Lu6ZnGeC2 (P4/mmm, #123), same cell size and shape as Lu6ZnSnC2; revPBE; DOS near EF (about ±0.2 eV) 0.387 states/eV per atom